Calculated properties

Task: estimate the HSE06@PBE result for the (010) surface plane of Al2O3 (space group No. 58) (t_film = 14.6 Å).
Answer: theoretical direct gap E_g,dir 4.944 eV
As measured, bulk Al2O3 (sapphire, R-3c) has a band gap of 8.86 eV (perpendicular orientation).

Q: What does PBE give for the (110) surface plane of ferroelectric NaNO2 (t_film = 15.2 Å)?
A: The specific surface energy is 0.10 J m-2.

Task: estimate the LDA result for a Pt_Ni center in NiSi (space group No. 59) (on 1 of 16 sublattice sites) (remark: doubtful: it includes the strain energy of another functional's geometry).
Answer: substitution energy E_sub 0.18 eV

Q: What does HSE06@PBE give for a nanosheet of Hf2SnO6?
A: The electron affinity (EA) is 4.07 eV.

Q: What does PBE give for HfZr3CN3 (space group No. 38) (remark: doubtful)?
A: The ΔH_f is -1.60 eV per atom.

Task: estimate the PBEsol result for a Mn_Fe center (next to 8 Co and 4 Fe) in Fe2CoNi (space group No. 123) (16.7% Mn substitution).
Answer: lattice parameter along the a axis 2.455 Å, c-axis lattice parameter 21.00 Å, mean dopant–neighbour distance over the 12 closest atoms 2.419 Å and relative variation of the volume per atom -2.176 %

Task: estimate the MACE-MPA-0+D3(BJ) (machine-learned potential) result for In2AlGa5O12 (space group No. 1).
Answer: ΔH_f -2.13 eV per atom

Task: estimate the PBEsol result for a H_i^0 center in TaNb3PN3 (space group No. 6) (32-atom supercell, referenced to the pure elements).
Answer: defect formation energy 0.23 eV

Q: What does PBE give for a V_K^0 center in antifluorite K2O (48-atom simulation cell)?
A: The net magnetic moment of the simulation cell (spin only) is 0.999 μ_B and the maximum local spin moment is 0.089 μ_B.

Task: estimate the LDA result for Al3BN4 (space group P-6m2) (remark: doubtful: it relaxed to a cell whose proportions differ from the given one's by over 8%).
Answer: ΔH_f -0.85 eV per atom

Task: estimate the PBEsol result for the (010) surface plane of CoFe (space group No. 65) (t_film = 8.0 Å).
Answer: specific surface energy 2.64 J m-2

Task: estimate the PET-OMAD-S (machine-learned potential) result for the (110) surface plane of beta′-AgCd (t_film = 7.0 Å).
Answer: specific surface energy 0.84 J m-2